Calculated properties

Calculations on Mg<sub>3</sub>CdZn<sub>4</sub>S<sub>8</sub> in No. 156 with DFT (r2SCAN) yield a volume of 21 Å³ per atom. With rev-vdW-DF2, we obtain for Zr<sub>2</sub>TaNbGe<sub>2</sub> in No. 115 an energy of formation of -0.6 eV per atom. With DFT-LDA, we obtain for InAlSe<sub>2</sub> in No. 12 (constrained to the InAlS<sub>2</sub> lattice) a density of states within about 0.2 eV of the Fermi level of 0.070 states/eV per atom. With vdW-DF3-opt1, we obtain for Na2CaPbCl6 in R3 a theoretical band gap of 4.2 eV. With DFT-LDA, we obtain for BeTlAlSe<sub>4</sub> in No. 82 a mean electron mass of 0.13 electron masses. With rVV10, we obtain for SbNSe in No. 14 (remark: doubtful) a mean electron mass of 0.71 electron masses. Calculations on Pd<sub>2</sub>Cd<sub>3</sub> in No. 164 with HISS yield a volume of 20 Å³ per atom. Calculations on HfZrTiTeS<sub>5</sub> in No. 1 with rVV10 yield a highest zone-centre vibration of the computed cell of 310.1 cm⁻¹, an energy of mixing from HfZrTiS6 and HfZrTiTe6 in the R3 structure of 9.721 meV/atom and a hole mass (harmonic mean over directions) of 0.450 m_e. With PBEsol+D3(BJ), we obtain for CsGeO6I in P312 (remark: without LO-TO splitting) a top optical phonon of 688 cm⁻¹. Calculations on Mg3Ga2O6 in R3m (-2.4% biaxial strain in the (0001) plane, other dimensions held) with evGW0@r2SCAN yield a theoretical smallest direct gap of 5.434 eV. Calculations on Y4GaPS2 in P2/m with DFT (PBEsol) yield a bulk modulus of 85 GPa. With DFT-LDA, we obtain for Ga<sub>4</sub>Al<sub>2</sub>N<sub>4</sub>SbP in No. 8 ((100)-plane biaxial strain: +3%) a density of states within about 0.4 eV of the Fermi level of 0.125 states/eV per atom. Calculations on ZrMo3C4 in I4/mmm with DFT-LDA yield a density of states within about 0.2 eV of the Fermi level of 0.565 states/eV per atom. With HISS, we obtain for β-zirconium monosilicide in No. 63 a lowest optical phonon at the zone centre (negative if imaginary) of 166.4 cm⁻¹. With DFT (PBEsol), we obtain for Ba<sub>2</sub>CaS<sub>3</sub> in No. 164 a static permittivity of 14. Calculations on ZnNi<sub>2</sub>Ga in No. 123 with DFT (PBEsol) yield an elastic constant C13 of 170.4 GPa, an elastic constant C33 of 177.0 GPa, an elastic constant C44 of 111.8 GPa, a Drude plasma energy (mean over directions) of 6.610 eV, a Drude plasma energy (in the basal plane) of 6.615 eV and a Drude plasma energy (along c) of 6.600 eV.